LuTlTe2 (R-3m) by DD-r²SCANH with spin-orbit coupling -> smallest vertical gap relative to the band gap Eg, both from DD-r2SCANH 0.98 eV
Hg3GeO4 (P1) by DD-r²SCANH with spin-orbit coupling -> smallest vertical gap relative to the band gap Eg, both from DD-r2SCANH 0.48 eV
RuAsTe (P21/c) by DD-r²SCANH with spin-orbit coupling -> smallest vertical gap relative to the band gap Eg, both from DD-r2SCANH 0.30 eV
AlInSb2 (P-4m2) by DD-r²SCANH with spin-orbit coupling -> smallest vertical gap relative to the band gap Eg, both from DD-r2SCANH 0.02 eV
Y2Te3 (Fddd) by DD-r²SCANH with spin-orbit coupling -> smallest vertical gap relative to the band gap Eg, both from DD-r2SCANH 0.02 eV
Na2WO4 (Fd-3m) by DD-r²SCANH with spin-orbit coupling -> smallest vertical gap relative to the band gap Eg, both from DD-r2SCANH 0.00 eV
Zn5Te4Se (I-4) by DD-r²SCANH with spin-orbit coupling -> smallest vertical gap relative to the band gap Eg, both from DD-r2SCANH 0.00 eV
Cu4SO4Te (P213) by DD-r²SCANH with spin-orbit coupling -> smallest vertical gap relative to the band gap Eg, both from DD-r2SCANH 0.07 eV
HgMg2Te3 (Cc) by DD-r²SCANH with spin-orbit coupling -> smallest vertical gap relative to the band gap Eg, both from DD-r2SCANH 0.00 eV
CuZnBeInSe4 (I-4) by DD-r²SCANH with spin-orbit coupling -> smallest vertical gap relative to the band gap Eg, both from DD-r2SCANH 0.00 eV
BaGe6N8 (Imm2) by DD-r²SCANH with spin-orbit coupling -> smallest vertical gap relative to the band gap Eg, both from DD-r2SCANH 0.38 eV
In2Rb2As2O (C2/m) by DD-r²SCANH with spin-orbit coupling -> smallest vertical gap relative to the band gap Eg, both from DD-r2SCANH 0.00 eV
AlLuO3 perovskite by DD-r²SCANH with spin-orbit coupling -> smallest vertical gap relative to the band gap Eg, both from DD-r2SCANH 0.00 eV
In2TeS4 (I4/m) by DD-r²SCANH with spin-orbit coupling -> smallest vertical gap relative to the band gap Eg, both from DD-r2SCANH 0.23 eV
Sr3Ge2P4 (P21/c) by DD-r²SCANH with spin-orbit coupling -> smallest vertical gap relative to the band gap Eg, both from DD-r2SCANH 0.07 eV
Zn3MgO4 (Pm-3m) by DD-r²SCANH with spin-orbit coupling -> smallest vertical gap relative to the band gap Eg, both from DD-r2SCANH 1.28 eV
ZnAg2SiTe4 (I-4) by DD-r²SCANH with spin-orbit coupling -> smallest vertical gap relative to the band gap Eg, both from DD-r2SCANH 0.00 eV
cubic Na3SbSe4 by DD-r²SCANH with spin-orbit coupling -> smallest vertical gap relative to the band gap Eg, both from DD-r2SCANH 0.00 eV
ilmenite SnMgO3 by DD-r²SCANH with spin-orbit coupling -> smallest vertical gap relative to the band gap Eg, both from DD-r2SCANH 0.21 eV
GaLaTe2 (R-3m) by DD-r²SCANH with spin-orbit coupling -> smallest vertical gap relative to the band gap Eg, both from DD-r2SCANH 0.92 eV
Zn2SrO3 (Immm) by DD-r²SCANH with spin-orbit coupling -> smallest vertical gap relative to the band gap Eg, both from DD-r2SCANH 0.67 eV
Nb4TiSr3O15 (Pc) by DD-r²SCANH with spin-orbit coupling -> smallest vertical gap relative to the band gap Eg, both from DD-r2SCANH 0.50 eV
Ti2O9P2 (C2/m) by DD-r²SCANH -> smallest vertical gap relative to the band gap Eg, both from DD-r2SCANH 0.11 eV
α-GaPO4 (P3121) by DD-r²SCANH with spin-orbit coupling -> smallest vertical gap relative to the band gap Eg, both from DD-r2SCANH 0.12 eV